At the OFR2 level, ordered TiSi₀.₇₅Ge₀.₂₅ in No. 12 (remark: doubtful: it includes the strain energy of another functional's geometry) shows a ΔHf of -0.50 eV per atom. According to DFT-PBEsol, MgVO₃ in No. 63 has a ΔHf of -2.57 eV per atom. At the PET-OMat-S (machine-learned potential) level, Rh₄CuAl₅ in No. 123 shows a ΔHf of -0.91 eV per atom. At the PET-MAD-S 1.6 (machine-learned potential) level, Pb4ZnS3Se2 in I4mm shows a ΔHf of -0.63 eV per atom. According to LDA+SOC, CsCl-type LuZn has a ΔHf of -0.33 eV per atom. At the r2SCAN+rVV10 level, InGaSe3 in Cmc21 (remark: doubtful: it includes the strain energy of another functional's geometry) shows a ΔHf of -0.68 eV per atom. According to DFT (LDA), BaSrB₂Se₅ in No. 1 (remark: doubtful: it includes the strain energy of another functional's geometry) has a ΔHf of -0.87 eV per atom. At the DFT-r2SCAN level, Ga₃AlNSbAs₂ in No. 6 shows a ΔHf of -0.28 eV per atom.